Simulation summary

formula & symmetry & system & theory & result & measured \\
\hline
Mg2MnWO6 & R3 & - & HSE06 hybrid DFT & net magnetic moment μ 0.00 μB/atom & - \\
rutile WO$_{2}$ & #136 & - & r2SCAN meta-GGA & bulk modulus K 316 GPa & - \\
CaAs$_{2}$P (1-10) surface & #2 & - & r2SCAN+rVV10 & γ$_{surf}$ 0.69 J m⁻² & - \\
Ba$_{2}$S$_{3}$ & #109 & - & the RPA on formation and cohesion (on r2SCAN's orbitals) & RPA cohesive energy 4.30 eV per atom; RPA energy of formation ΔE$_{f}$ -1.95 eV per atom & - \\
FeN & #216 & - & PBEsol+DMFT at 600 K & magnetic-ion PDOS normalized to the total DOS at the poorer DMFT gap edge (0 when the gap is absent or determined by a wide band) 61 % & - \\
Co$_{2}$SiO$_{4}$ & #74 & - & HSE06 hybrid DFT & heat of formation -2.09 eV per atom & Co2SiO4 (Pnma): formation enthalpy = -353 kcal/mol, or -2.19 eV/atom (single crystal, 298 K) \\
CuTa$_{2}$S$_{4}$ & #156 & - & r2SCAN+rVV10 & volume 17.6 A^3/atom & - \\
half-Heusler LiZnAs & #216 & - & the RPA on a second structure type (on r2SCAN's orbitals) & RPA relative energy of the ZrBeSi-type structure 129 meV atom⁻¹; absolute value of ΔE$_{RPA}$ relative to the ZrBeSi structure type 129 meV atom⁻¹ & - \\
YNiP$_{2}$ & #62 & nonmagnetic calculation & r2SCAN meta-GGA & theoretical density 5.26 g/cm3; E$_{coh}$ 4.97 eV per atom; density of states at the Fermi level 0.738 per eV per atom & - \\
Ga$_{2}$SiS & #122 & - & r2SCAN meta-GGA & net magnetic moment μ 0.00 μB/atom & - \\
ThMgC & P4/nmm & (210) surface & r2SCAN meta-GGA & γ$_{surf}$ 1.08 J m⁻² & - \\
Ca$_{3}$TeO$_{6}$ & #148 & - & r2SCAN meta-GGA & bulk modulus K 112 GPa & - \\